surface reaction CH₃C(CH)C(CH₂)CH₃* + O* ⟶ CH₃C(C)C(CH₂)CH₃* + OH* on the Ru(0001) slab by harmonic transition-state theory on optB88-vdW//rev-vdW-DF2 (remark: the same calculation in rev-vdW-DF2 missed its lab check on barriers) => log10 of the forward rate constant in s⁻¹ (200 °C, per site at unit coverages) -1.4, log10 of the forward rate constant in s⁻¹ (300 °C, per site at unit coverages) 1.2, log10 of the forward rate constant in s⁻¹ (400 °C, per site at unit coverages) 3.1, log10 of the backward rate constant in s⁻¹ (300 °C, per site at unit coverages) 4.2
elementary step *Al(CH₃)₃ + *MoF₆ → *Al(CH₃)₃F + *MoF₅ on the Mo(110) surface by harmonic transition-state theory on r²SCAN+rVV10//rev-vdW-DF2 (remark: the same calculation in rev-vdW-DF2 missed its lab check on barriers; an adsorbed state has a lower form, perhaps behind a barrier; only an estimate, as no saddle converged) => log10 of the forward rate constant in s⁻¹ (200 °C, per site at unit coverages) 13.0, log10 of the forward rate constant in s⁻¹ (300 °C, per site at unit coverages) 13.1, log10 of the forward rate constant in s⁻¹ (400 °C, per site at unit coverages) 13.1
elementary step CHCHCHCHCCHC* + * → CHCHCCHC* + C₂H₂* on Rh(111) by harmonic transition-state theory on RPBE//rev-vdW-DF2 => log10 of the forward rate constant in s⁻¹ (200 °C) 0.6, log10 of the forward rate constant in s⁻¹ (300 °C) 2.8, log10 of the forward rate constant in s⁻¹ (400 °C) 4.3, log10 of the backward rate constant in s⁻¹ (300 °C, per site at unit coverages) 3.8
surface reaction HN(CH₃)₂_ads → N(CH₃)₂_ads + H_ads on Al₃Sc(111), Al/Sc termination by harmonic transition-state theory on rev-vdW-DF2 (remark: this method missed its lab check on barriers) => log10 of the forward rate constant in s⁻¹ (200 °C) 4.3, log10 of the forward rate constant in s⁻¹ (300 °C) 6.0, log10 of the forward rate constant in s⁻¹ (400 °C) 7.1, log10 of the backward rate constant in s⁻¹ (300 °C, per site at unit coverages) 4.3, log10 of the reaction probability per collision from the gas (300 °C) -1.3
bond scission of adsorbed IrH(PF₃) that gives Ir(PF₃)* and H* on iridium (111) by harmonic transition-state theory on r²SCAN+rVV10//rev-vdW-DF2 (remark: the same calculation in rev-vdW-DF2 missed its lab check on barriers) => log10 of the forward rate constant in s⁻¹ (200 °C) 10.3, log10 of the forward rate constant in s⁻¹ (300 °C) 10.8, log10 of the forward rate constant in s⁻¹ (400 °C) 11.2, log10 of the backward rate constant in s⁻¹ (300 °C, per site at unit coverages) 11.8
the reaction Hacac* → acac* + H* on Al-terminated RuAl(100), Hacac: acetylacetone (enol), acac: acetylacetonate by harmonic transition-state theory on RPBE//rev-vdW-DF2 => log10 of the forward rate constant in s⁻¹ (200 °C) 2.0, log10 of the forward rate constant in s⁻¹ (300 °C) 3.9, log10 of the forward rate constant in s⁻¹ (400 °C) 5.3, log10 of the backward rate constant in s⁻¹ (300 °C, per site at unit coverages) 1.0, log10 of the reaction probability per collision from the gas (300 °C) -4.3
SiFCH3(ads) → SiCH3(ads) + F(ads) on NiSi(111) with mixed Ni/Si termination by harmonic transition-state theory on RPBE//rev-vdW-DF2 => log10 of the forward rate constant in s⁻¹ (200 °C) 5.1, log10 of the forward rate constant in s⁻¹ (300 °C) 6.4, log10 of the forward rate constant in s⁻¹ (400 °C) 7.3, log10 of the backward rate constant in s⁻¹ (300 °C, per site at unit coverages) -0.1
reaction Ta(N(CH3)2)* → Ta(CH3NCH2)* + H* on Al-terminated Al3Ta(110) by harmonic transition-state theory on r²SCAN+rVV10//rev-vdW-DF2 (remark: the same calculation in rev-vdW-DF2 missed its lab check on barriers; the barrier may be too low, as DFT didn't follow the whole path) => log10 of the forward rate constant in s⁻¹ (200 °C) 7.3, log10 of the forward rate constant in s⁻¹ (300 °C) 8.0, log10 of the forward rate constant in s⁻¹ (400 °C) 8.5, log10 of the backward rate constant in s⁻¹ (300 °C, per site at unit coverages) 11.6
the reaction SiO* → O* + Si* on Si-terminated NbSi2(10-12) by harmonic transition-state theory on optB88-vdW//rev-vdW-DF2 (remark: the same calculation in rev-vdW-DF2 missed its lab check on barriers; the surface itself rearranges) => log10 of the forward rate constant in s⁻¹ (200 °C) 10.1, log10 of the forward rate constant in s⁻¹ (300 °C) 10.6, log10 of the forward rate constant in s⁻¹ (400 °C) 10.9, log10 of the backward rate constant in s⁻¹ (300 °C, per site at unit coverages) 7.0, log10 of the reaction probability per collision from the gas (300 °C) 0.0
the reaction AlH2(N(CH3)3)* → AlH2* + N(CH3)3* on Cu(111) by harmonic transition-state theory on rev-vdW-DF2 (remark: this method missed its lab check on barriers) => log10 of the forward rate constant in s⁻¹ (200 °C) 5.7, log10 of the forward rate constant in s⁻¹ (300 °C) 7.1, log10 of the forward rate constant in s⁻¹ (400 °C) 8.1, log10 of the backward rate constant in s⁻¹ (300 °C, per site at unit coverages) 10.1
Cl loss from adsorbed MoO₂(NH)Cl₂ to give MoO₂(NH)Cl* and Cl* on β-Mo₂N(001) with Mo/N termination by harmonic transition-state theory on r²SCAN+rVV10//rev-vdW-DF2 (remark: the same calculation in rev-vdW-DF2 missed its lab check on barriers) => log10 of the forward rate constant in s⁻¹ (200 °C) 12.0, log10 of the forward rate constant in s⁻¹ (300 °C) 12.2, log10 of the forward rate constant in s⁻¹ (400 °C) 12.3
reaction TiCp2* → Ti(Cp)* + (Cp)* on Si-terminated C54-TiSi2(111) by harmonic transition-state theory on rev-vdW-DF2 (remark: this method missed its lab check on barriers; DFT didn't follow the whole path) => log10 of the forward rate constant in s⁻¹ (200 °C) 4.1, log10 of the forward rate constant in s⁻¹ (300 °C) 5.6, log10 of the forward rate constant in s⁻¹ (400 °C) 6.6